Calculated properties

Σ25 (710)[001] symmetric tilt grain boundary in diamond-cubic Si; PBEsol (remark: from thin grains and few k-points, so it can be tenths of an eV off; the cell has a built-in field); highest occupied level relative to the bulk valence band maximum: -0.23 eV; lowest empty level relative to the bulk conduction band minimum: 0.07 eV
Σ7 (321)[-111] symmetric tilt grain boundary in rock-salt MgO; PBEsol (remark: from thin grains and few k-points, so it can be tenths of an eV off; the two grains' band edges are offset, which narrows the gap); highest occupied level relative to the bulk valence band maximum: 0.54 eV; lowest empty level relative to the bulk conduction band minimum: -1.05 eV
Σ9 (221)[1-10] symmetric tilt grain boundary in diamond-cubic C; PBEsol (remark: from thin grains and few k-points, so it can be tenths of an eV off); highest occupied level relative to the bulk valence band maximum: -0.17 eV; lowest empty level relative to the bulk conduction band minimum: -0.03 eV
(101) twin grain boundary of β-Ga₂O₃; PBEsol (remark: from thin grains and few k-points, so it can be tenths of an eV off); highest occupied level relative to the bulk valence band maximum: 0.04 eV; lowest empty level relative to the bulk conduction band minimum: -0.05 eV